Calculated properties

crystal	space group	system	functional	E<sub>surf</sub> [J m-2]
K2PtCl6-type K<sub>2</sub>SiH<sub>6</sub>(331) surface	-	-	DFT-r2SCAN	0.23
ScLi<sub>3</sub>P<sub>2</sub>(0001) surface	P-3m1, no. 164	-	DFT-r2SCAN	0.64
Co2SiB	P21	(10-2) surface	DFT-r2SCAN	2.15
AlFe<sub>8</sub>(0001) surface	R-3, no. 148	-	DFT-r2SCAN	2.67
BaIn2BiSb	Pnma	(201) surface	r2SCAN+rVV10	0.60
La<sub>2</sub>O<sub>3</sub>(101) surface	Pnma, no. 62	-	DFT-r2SCAN	0.93
TiVPd2Si2	P21/m	(100) surface	DFT-r2SCAN	2.04
Co<sub>2</sub>Si<sub>3</sub>(0001) surface	P-3m1, no. 164	no spin	DFT-r2SCAN	1.66